SiHI2 adsorbed on Ni-terminated δ-Ni2Si(100) (axes b < a < c) precovered with 22.9 Ni per nm² (1.05 nm² cell) was studied in optB88-vdW//rev-vdW-DF2 (remark: the same calculation in rev-vdW-DF2 missed its lab check on clean surfaces; an adsorbed state may be short-lived), where its formation energy relative to HI(g), SiH₄(g) and H₂(g) equals -4.19 eV.

An In atom (bonded to 4 O at 2.03 to 2.11 Å) in amorphous ternary oxide containing indium and zinc in a mole ratio of 5 to 1 (pristine structure from quench run 6) was studied in HSE06 on r²SCAN geometries (remark: such values missed their lab check, which had only other elements; a learned potential made the glass), where its ¹¹⁵In NQCC (C_Q) equals 216 MHz.

Within r²SCAN ΔSCF on r²SCAN+rVV10 geometries, a surface Ru atom (bonded to O and 9 Ru, and to Pt of the adsorbate; 1.1 Å below the adsorbate-free surface's top heavy atom; one of 3 alike) beside intact adsorbed Pt(MeCp)Me3 on Ru(0001), with a quarter layer of O in hcp hollows (2×2) (coverage 0.99 per nm²) (remark: its lab check passed, but had no case like this; partly dissociated, with a bond stretched by over 18%) is found to have a Ru 3d5/2 binding energy (referenced to the Fermi level, calibrated to one measured line) of 280.09 eV, a ΔBE(Ru 3d5/2) vs. the substrate peak of 0.10 eV, a Ru 3d5/2 CLS in the initial-state approximation, relative to the substrate peak of 0.15 eV and a final-state component of the Ru 3d5/2 CLS (referenced to the substrate line) of -0.05 eV.

Within rev-vdW-DF2, adsorbed AlI₃ on RhAl(110) (mixed Al/Rh termination, PF₃ precoverage 3.0 nm⁻²) (in-plane cell area 1.01 nm²) (remark: this method missed its lab check on clean surfaces; a bond is so stretched that an adsorbate may be little more than its pieces; an adsorbed state may be short-lived; it may split as it lands) is found to have an adsorption energy E_ads (negative = bound) of -2.68 eV and a change in adsorbate binding energy from the clean surface (positive = weakened, negative = strengthened) of 0.39 eV.

Within r²SCAN-D4/SMD//B3LYP-D4, the transformation of H₂O plus Si(OH)₃(SbH₂) into Si(OH)₄ plus SbH₃ under aqueous conditions (solutes in molecular (undissociated) form, 1 M in pure water, implicit solvation only) (remark: checked against only a few measurements) is found to have a ΔG_rxn at 25 °C of -94.4 kJ/mol.

An In atom (bonded to 5 O; to 6 O without the defect; 2.92 Å from the defect) at interstitial H (charge +1; as a hydroxyl; nearest metals Ga at 2.4 Å, Ga at 2.6 Å, Ga at 2.6 Å, In at 2.6 Å and In at 2.9 Å) in amorphous In-Ga-Zn-O (In:Ga:Zn = 3:2:1) was studied in DFT-r2SCAN (remark: such values missed their lab check, which had only other elements; a learned potential made the glass), where its ¹¹⁵In NQCC (C_Q) equals 212 MHz and its asymmetry parameter of the nuclear quadrupole interaction equals 0.10.

Within r²SCAN on HSE06 geometries, Ge incorporated on the Ga sublattice complexed with a N monovacancy in α-gallium mononitride (charge +1, spin 1/2, about C3v symmetry, nucleus: N with 4 Ga at 1.94 to 1.95 Å, 4.93 Å from the atom with the most spin, mean of 3 alike) (remark: in a test radical the isotropic part was over 25% off the all-electron value) is found to have a ¹⁴N isotropic hyperfine coupling constant of 16.3 MHz and a nitrogen-14 anisotropic hyperfine parameter (A∥ − a)/2 of 2.01 MHz.

gaseous ZrH(iPr)3 (name: hydridotriisopropylzirconium) was studied in PBE0-D3(BJ)//ωB97X-D3(BJ) (remark: not checked against measurements), where its ionisation energy (vertical) equals 7.52 eV, its adiabatic ionization energy (AIE) including structural rearrangement of the cation equals 6.76 eV, its adiabatic electron affinity (AEA) for forming the rearranged anion equals 0.17 eV and its anion vertical detachment energy (after anion rearrangement) equals 0.48 eV.

Within r²SCAN+rVV10 on r²SCAN geometries, Mg interstitial in a-SiOCN with 11% H (E_F − E_VBM = E_g/2) (remark: not checked against measurements; the glass is a bond-switching model; no lower charge was tried) is found to have an energetically favored charge state of 0.00 e.

Within r²SCAN-D4//ωB97X-D3(BJ), the gas-phase dissociative ionization e⁻ + Nb(SiMe3)F4 → NbF4⁺ + SiMe3 + 2 e⁻ (remark: not checked against measurements) is found to have a 0 K thermochemical limit for the reaction of 10.00 eV.

Within DD-r²SCAN, C incorporated on the O sublattice complexed with interstitial H in corundum (aluminum(III) oxide) (M_tot = 0 μ_B at q = +3, M_tot = 1 μ_B at q = +2, metastable state at q = +2) (remark: it has rearranged away from the named sites; one charge is never the lowest (negative U)) is found to have a transition level ε(+3/+2) measured from the VBM of 3.73 eV and a transition level ε(+3/+2) measured down from the CBM of 6.41 eV.

the gas-phase dissociation Fe(CO)4(PF3) → Fe(CO)3(PF3) + CO was studied in r²SCAN-D4//ωB97X-D3(BJ) (remark: not checked against measurements; the double hybrid and the other functionals disagree; a ground state's spin is unsure), where its bond dissociation energy (BDE) at 0 K equals 1.91 eV.